Q: What does HSE06 trap levels in a Markov noise model with charge-sheet steps give for three-coordinated nitrogen with a neighboring niobium atom in a 2 nm HfO2 dielectric with a 1.3 nm SiO2 underlayer?
A: The log₁₀ of the random telegraph noise (RTN) in µV is 1.96.